Calculations on a Ga atom (neighbours O at 1.79, 1.83, 1.86 and 1.90 Å; nearest metal Ga at 2.92 Å; 2.4 Å from the defect) at interstitial H (charge +1; as a hydroxyl; nearest metals Ga at 2.4 Å, Ga at 2.4 Å, Ga at 3.0 Å, Ga at 3.1 Å and In at 3.4 Å) in amorphous In-Ga mixed oxide with a molar In-to-Ga ratio of 1:2 with r²SCAN ΔSCF (remark: not checked against measurements; a learned potential made the glass; without the cell's charged background, about 0.2 eV higher per unit of positive charge) yield a Ga 2p XPS binding energy shift vs. the mean over Ga atoms in the defect-free film of 0.58 eV.

Calculations on a Ga atom (with a share of the trapped electrons; neighbours O at 1.84, 1.88 and 1.91 Å; nearest metal In at 2.62 Å; 2.62 Å from the defect) at an O vacancy holding one H (charge -1; as H on metal; the missing O was bonded to 3 Ga; nearest metals Ga at 1.8 Å, Ga at 1.8 Å, Ga at 2.6 Å, Ga at 3.4 Å and Ga at 3.5 Å) in amorphous In-Ga mixed oxide with a molar In-to-Ga ratio of 1:5 with LAK ΔSCF on r²SCAN geometries (remark: not checked against measurements; a learned potential made the glass; metals trap two of the electrons, and in HSE06 such forms are almost never as stable as charge +1; includes a lasting rearrangement of the glass; without the cell's charged background, about 0.2 eV higher per unit of positive charge) yield a Ga 2p XPS binding energy shift vs. the mean over Ga atoms in the defect-free film of -0.33 eV.